DFT results

dissociation of adsorbed RuO<sub>4</sub> into RuO<sub>3</sub>* and O* on Al-terminated RuAl(100) by optB88-vdW//rev-vdW-DF2 (remark: the same calculation in rev-vdW-DF2 missed its lab check; the surface itself rearranges; the barrier may be too low, as DFT didn't follow the whole path) -> energy barrier for the surface reaction from the adsorbed initial state 0.76 eV
otherwise H-terminated 4H-SiC(0001), band of the bend of SiH bonded to three C (2 modes per cell) at the reacting site before the step Cl* + H* → HCl(g) (at two neighbouring top atoms (Si-Cl and Si-H)), 1.0 nm² cell by GGA-PBEsol (remark: not checked against measurements; less sure, as it couples to atoms that were held) -> infrared band strength per cell for out-of-plane polarisation 0.0 km/mol
a-Si<sub>3</sub>N<sub>4</sub> with 4.3 NH<sub>2</sub>/nm² and 4.3 NH/nm², In atom (in C2H6In; bonded to 2 C, and to 2 N of the surface) of reacted InMe3 (split into C2H6In (on N) and CH3 (on Si)), coverage 0.86 per nm² by PBEsol ΔSCF on r2SCAN+rVV10 geometries (remark: not checked against measurements; one small patch, and a learned potential made the glass; the surface is metastable, as it has a lower form; other products may be lower) -> In 3d5/2 BE shift (ref. In with 3 C neighbors in InMe3 gas) -1.54 eV
a Ge dangling bond (backed by three Ge) near the interface of GeO2 on Ge(001), 1.5 Å into the Ge from interface 2, total charge 0, reaction: Ge• + HF → Ge-F + H by HSE06 hybrid DFT (remark: one path at one site in one model; the released atom ends up bonded, not free; more than one step, with one saddle converged; the reactants have a lower arrangement; not checked against measurements) -> forward barrier height 1.27 eV
amorphous indium zinc oxide with an atomic In:Zn ratio of 1:3, O atom (bonded to 2 In and 2 Zn; 2.86 Å from the defect) at an O vacancy (charge 0; the missing O was bonded to 2 In and 1 Zn; nearest metals Zn at 1.6 Å, In at 1.9 Å, In at 2.3 Å, Zn at 2.7 Å and Zn at 3.1 Å) by HSE06 on r2SCAN geometries (remark: such values missed their lab check; a learned potential made the glass; it may ionize in a larger cell) -> ¹⁷O quadrupole coupling constant (C_Q) 1.12 MHz
zinc-blende gallium(III) arsenide (F-43m), Ir<sub>Ga</sub> by HSE06 hybrid DFT (remark: a charge may not be stable) -> upper limit of the stable charge-state range 2 e
TiO<sub>2</sub> in the rutile structure with Ti partially replaced by Al and Ta (1 and 1, respectively, in 8 formula units), lowest arrangement found, (001) film at -2% biaxial strain, space group Cm, the ideal rutile cell's axes a ≤ b, single domain at 0 K and fixed strain by GGA-PBEsol (remark: the same calculation in r2SCAN+rVV10 missed its lab check; the cell is polar, so this may be a frozen ferroelectric's response; undoped rutile TiO2 comes out much too soft) -> Tr(ε<sub>static</sub>)/3 118, through-thickness static relative permittivity 102, ε<sub>a</sub>(0) 126, static dielectric tensor component ε<sub>bb</sub> 126, c-axis static κ 102
boron nitride (BN) (F-43m), (O<sub>N</sub> + V<sub>N</sub>) complex, in its lowest form at each charge by DD-r2SCAN (remark: the pair may not be bound; not checked against measurements) -> lowest principal value of the force dipole tensor at defect charge q = +2, Fermi level at the top of the valence band (positive when it dilates the crystal) -2.0 eV, elastic dipole tensor, middle principal component, q = +2, E<sub>F</sub> at VBM, positive if the defect expands the lattice 0.6 eV, largest elastic dipole eigenvalue at charge +2, Fermi energy at the valence-band maximum (positive if the lattice expands) 1.0 eV
reaction N2H4* → 2 NH2* on Mo/N-terminated β-Mo2N(001) by rev-vdW-DF2 -> N···N distance in the TS, breaking bond 1.76 angstrom, imaginary frequency of the transition state (magnitude, rigid slab) 551 1/cm, net Bader charge of the adsorbate at the transition state -0.16 e, ZPVE correction to the forward barrier height -0.09 eV
gas-phase reaction SiCl(OH)3 → Si(OH)3 + Cl by PBE0-D3(BJ) -> d(Si-Cl) to the leaving ligand in the reactant 2.059 angstrom, total bond order to the leaving ligand (Wiberg-Mayer analysis) 0.84, relaxed force constant (1/compliance constant) of the scissile bond 266 N/m, QTAIM charge of the leaving ligand in the reactant -0.79 e, vertical bond dissociation energy, electronic energy only 494 kJ/mol
a-In–Ga–Zn–O with cation ratio In:Ga:Zn = 1:1:2, O atom (bonded to 2 Ga and 1 Zn; 2.60 Å from the defect) at interstitial H (charge -1; as H on metal; nearest metals Zn at 1.7 Å, Zn at 1.8 Å, Ga at 2.2 Å, Zn at 2.9 Å and Zn at 3.1 Å) by HSE06 on r2SCAN geometries (remark: such values missed their lab check; a learned potential made the glass; usually not the lowest form at this charge; includes a lasting rearrangement of the glass) -> ¹⁷O quadrupole coupling constant (C_Q) 5.72 MHz
a-Al<sub>2</sub>O<sub>3</sub> (7.2 OH/nm²), surface Al atom (bonded to 4 O, and to F of the adsorbate; 2.4 Å below the adsorbate-free surface's top heavy atom) beside intact adsorbed MoF6, coverage 0.90 per nm² by PBEsol ΔSCF on r2SCAN+rVV10 geometries (remark: its lab check passed, but had no case like this; one small patch, and a learned potential made the glass; the surface is metastable, as it has a lower form; includes a rearrangement of the slab; at best metastable, as a reacted form is lower; a bond of the surface opens) -> Al 2p3/2 binding energy shift relative to the substrate peak 0.95 eV